DFT results

Compound  Space group  System  Method  Atomic volume [Å³/atom]
Al6 Co2 Cu1 Ni3  Cm  -4.5% [001] uniaxial strain  PBE  12